{"compound": "(110)-oriented L10 PdHg surface", "system": "10.6 Å thick film", "method": "PBE", "DOS within ~0.2 eV of E_F [states/eV per atom]": 0.343}